Simulation summary

At the HSE06+D3 level, TaNb2Se6H3 (space group Cm) shows a density of 7.004 g/cm3, a ⟨dNN⟩ of 2.286 Å, an a-axis length of 5.874 Å, a unit-cell edge length b of 10.17 Å, a c lattice constant of 6.975 Å and a lattice angle β of the conventional cell of 106.3 deg.

According to GGA-PBEsol, ordered SrTe2.5Se0.5 (space group Cmm2) (remark: doubtful) has a total (electronic + ionic) dielectric constant of 35.3.

According to r2SCAN+D4, Cs2Ga2As2O(110) (space group C2/m) (3.8 Å slab) has a computed bandgap energy of 1.73 eV.

At the TASK level, N substituting for O (4-fold site) in Zr3TiO8 (space group P-43m) (12.5% N) shows a net spin magnetic moment per cell of 1 Bohr magnetons and a max. atomic spin moment ms of 0.273 Bohr magnetons.

At the SevenNet-l3i5 (machine-learned potential) level, TiIrGe (space group Pnma) shows a cell volume per atom of 15.6 Å³ per atom.

At the GGA-PBEsol level, a neutral indium-site vacancy (site 2 of 3) in ordered Sc0.2In0.6Ga0.2N (space group R3m) (supercell size: 30 atoms) shows a computed E_LUMO − E_HOMO of 0.099 eV.

According to DFT-LDA, MgAg5Ga6(010) (space group C2/m) (13.2 Å slab) has a work function of 4.63 eV.

At the MACE-MPA-0+D3(BJ) (machine-learned potential) level, NaZnHgGaO4 (space group I-4) shows an E_form of -1.50 eV per atom.

At the PBEsol+SOC level, iridium-site cadmium in NaBaIrH6 (space group F-43m) (substitution level 1/4) shows a net spin magnetic moment per cell of 0.993 Bohr magnetons, a max. atomic spin moment ms of 0.075 Bohr magnetons and a maximum absolute local orbital moment of 0.006 Bohr magnetons.

According to GGA-PBEsol, TiAu8 (space group I4/mmm) has a density of states within about 0.4 eV of the Fermi energy of 0.694 states/eV per atom.

According to r2SCAN meta-GGA, palladium-site platinum (next to 8 Zr) in ordered Hf0.5Zr1.5Pd (space group P4mm) (substitution level 1/8) has an a-axis length of 3.314 Å, a c lattice constant of 10.82 Å, a mean dopant-site bond length (CN = 8) of 2.895 Å and a lattice volume change on a per-atom basis of -0.071 %.

At the GGA-PBEsol level, TiSnS4 (space group Imma) shows an E_form of -0.82 eV per atom.